At the r2SCAN level, ZrHfN2 (#156) shows an energy of formation of -2.0 eV per atom.
At the BEEF-vdW level, Fe2Co5Ni (#139) shows an energy of formation of 0.0 eV per atom.
At the rVV10 level, Ni3Ga (#139) (remark: doubtful: it includes the strain energy of another functional's geometry) shows an energy of formation of -0.2 eV per atom.
According to r2SCAN, Ba2MnSe4 (I4/mmm) (remark: not the ground state) has an energy of formation of -1.6 eV per atom.
According to HSE06, Mn2FeMoO6 (#146) (remark: doubtful: it includes the strain energy of another functional's geometry) has an energy of formation of -1.8 eV per atom.
According to PBEsol, MgHg3Se2Te2 (P3m1) has an energy of formation of -0.3 eV per atom.
According to r2SCAN+rVV10, BaMgO2 (#123) has an energy of formation of -2.2 eV per atom.
According to r2SCAN, Ta2InSe2S2 (#9) (Cc configuration, 57% heteroatomic pairs) has an energy of formation of -1.0 eV per atom.
At the LDA level, CoCuAs (F-43m) shows an energy of formation of 0.0 eV per atom.
At the PBEsol level, Au2SiSTe2 (#107) shows an energy of formation of 0.0 eV per atom.
According to PBEsol, ScGaO3 (#148) has an energy of formation of -2.7 eV per atom.
At the HSE06 level, TaNb4 (C2/m) shows an energy of formation of 0.0 eV per atom.
According to HSE06, Co4PtCu (Pmm2) (remark: doubtful) has an energy of formation of -0.2 eV per atom.
According to PBEsol, KCdFBrCl (#8) has an energy of formation of -1.8 eV per atom.
According to r2SCAN, MnPd3Zn4 (#123) (remark: doubtful: it includes the strain energy of another functional's geometry) has an energy of formation of -0.4 eV per atom.
According to PBEsol, Zn2SeO (#115) has an energy of formation of -0.9 eV per atom.
At the HSE06 level, RuNb2Cr2N5 (#44) (remark: doubtful: it includes the strain energy of another functional's geometry) shows an energy of formation of -0.6 eV per atom.
According to AM05, MnFe15 (#221) (remark: doubtful: it includes the strain energy of another functional's geometry) has an energy of formation of 0.0 eV per atom.
At the MACE-MPA-0 (machine-learned potential) level, CaSiSe3 (#221) shows an energy of formation of -0.6 eV per atom.
According to rev-vdW-DF2, Au3NiSn3 (#148) (remark: doubtful: it includes the strain energy of another functional's geometry) has an energy of formation of -0.1 eV per atom.
According to HSE06, TaNb4W5 (#123) has an energy of formation of -0.1 eV per atom.
According to PBEsol, UPt4Cd (F-43m) (remark: not the ground state) has an energy of formation of -0.5 eV per atom.
At the r2SCAN level, Lu3AlTe6 (#148) shows an energy of formation of -1.2 eV per atom.
According to PBEsol, Nb2Co2GaBi (#122) has an energy of formation of -0.2 eV per atom.